DFT results

According to SevenNet-0 (machine-learned potential), Ca2Li2SeTeF2 (space group P4mm) has an E_f of -2.31 eV/atom.

At the r2SCAN level, Sr2Pt2Al (space group Immm) (on the lattice of Sr2Pt2Sn) shows a bulk resistivity at room temperature of 22.8 uOhm cm.

According to r2SCAN, CaLaInSn (space group F-43m) has a volume per atom of 29.8 Å³/atom.

According to HSE06, InGa2BSb4 (space group R3m) has a near-Fermi-level density of states (DOS, window half-width ≈ 0.2 eV) of 0.038 states/eV per atom.

According to OFR2, Mn2OsSi (space group Pmmm) (+2.4% biaxial strain in the (100) plane) (remark: doubtful) has a volume per atom of 12.4 Å³/atom.

At the PET-MAD-S 1.6 (machine-learned potential) level, NaAgPo (space group P4/nmm) (remark: without LO-TO splitting) shows a highest Γ-point phonon frequency of 132 cm-1.

According to HSE06, MoN2 (space group Fd-3m) has a theoretical energy gap of 0.77 eV.

According to PBEsol, Pb2Hg4Se3S3 (space group P1) (+2% biaxial strain in the (001) plane) (remark: without LO-TO splitting) has a highest Γ-point phonon frequency of 268 cm-1.

According to PBEsol, TiNiPd2 (space group P4/mmm) (at 9 GPa) has a volume per atom of 12.9 Å³/atom.

At the r2SCAN level, TaWNb2C4 (space group P3m1) shows an E_f of -0.25 eV/atom.

According to r2SCAN, Ta2Ru3Al (space group Cmmm) has an e-ph coupling constant of 0.949 and a 300 K electron mean free path of 2.312 nm.

According to HSE06, CdLaPt2Al2 (space group P-3m1) has a near-Fermi-level density of states (DOS, window half-width ≈ 0.2 eV) of 0.353 states/eV per atom.

According to HSE12s, ZrAl2Ga (space group P4/mmm) (on the lattice of ZrZn2Ga) has a theoretical energy gap of 0.00 eV.

At the PET-OMAD-S (machine-learned potential) level, PbSnSSe (space group R3m) (at 1 GPa) shows a volume per atom of 25.5 Å³/atom.

At the PBEsol level, Cs3Rb2CuSb2 (space group R-3m) (+1.5% shear strain between [0001] and [11-20]) (remark: without LO-TO splitting) shows a highest Γ-point phonon frequency of 235 cm-1.

At the r2SCAN level, YAu2Si2 (space group I4/mmm) (remark: without LO-TO splitting) shows a highest Γ-point phonon frequency of 485 cm-1.